Calculated properties

When FePd6Al [Cmmm] is calculated with DFT (r2SCAN), the resistivity times mean free path along worst axis is 17.0 ×10⁻¹⁶ Ω m² and the spin polarisation of current is 51 %.